DFT results

## a free-standing (010) film of 4 cation layers cut from monoclinic (P21/c) HfO2, bare
HSE06 on r2SCAN+rVV10 geometries results
remark: not checked against measurements; it may have no barrier to the lower form; only metastable; the k-mesh can miss a band edge
Eea relative to the bulk conduction-band edge (mean of both sides): 3.21 eV

## β-Ga2O3 film (C2/m phase, (001) orientation, free-standing, 6 cation layers), indexed on a 12.2 × 3.0 × 5.8 Å cell, 2×1 cell, with 1 × (3 O replaced by 2 N) on each face per 37 Å² cell
one-shot HSE06 on r2SCAN+rVV10 orbitals and geometries results
remark: not checked against measurements; the k-mesh can miss a band edge
Eea relative to the bulk conduction-band edge (mean of both sides): 5.05 eV

## a free-standing (0001) film of 3 cation layers cut from wurtzite (P63mc) AlN, 2×2 cell, with 3 × (OH⁻ added on the positive face and H⁺ added on the negative face) per 33 Å² cell
one-shot HSE06 on r2SCAN+rVV10 orbitals and geometries results
remark: not checked against measurements; sensitive to the arrangement of H; the k-mesh can miss a band edge
electron affinity of the P+ face measured from the bulk EC: 0.44 eV
EA (bulk band edge, negative polar face): -0.40 eV

## vacuum-separated ZrO2 (100) slab containing 6 cation planes and constructed from the non-centrosymmetric orthorhombic structure (space group Pca2_1), polar axis c, with 3 H2O taken up on each face per 26 Å² cell
HSE06 on r2SCAN+rVV10 geometries results
remark: not checked against measurements; some molecules are loosely bound and turn easily; sensitive to the arrangement of H; the k-mesh can miss a band edge
electron affinity Eea of the termination with the higher vacuum energy, using the bulk conduction band edge: 1.84 eV
bulk-based EA of the surface with the lower E_vac: 1.80 eV

## a free-standing (101) film of 8 cation layers cut from polar orthorhombic (Pca21) Hf0.5Zr0.5O2, polar axis c, Hf and Zr in alternate planes, with 3 × (O replaced by NH) on each face per 37 Å² cell
HSE06 on r2SCAN+rVV10 geometries results
remark: not checked against measurements; it may have no barrier to the lower form; sensitive to the arrangement of H; only metastable; the k-mesh can miss a band edge
electron affinity of the P+ face measured from the bulk EC: 0.08 eV
EA (bulk band edge, negative polar face): 2.08 eV

## 4-cation-layer rutile (P42/mnm) TiO2(110) slab in vacuum, 2×1 cell, with 2 HCl taken up on each face per 38 Å² cell
one-shot HSE06 on r2SCAN+rVV10 orbitals and geometries results
remark: not checked against measurements; sensitive to the arrangement of H; one-shot gaps come out too wide in this compound; the k-mesh can miss a band edge
Eea relative to the bulk conduction-band edge (mean of both sides): 4.34 eV

## free-standing (01-11) film of 2 cation layers cut from hexagonal (P-3m1) La2O3, indexed on a 3.9 × 3.9 × 6.1 Å cell, bare
one-shot HSE06 on r2SCAN+rVV10 orbitals and geometries results
remark: not checked against measurements; the k-mesh can miss a band edge
Eea relative to the bulk conduction-band edge (mean of both sides): 0.43 eV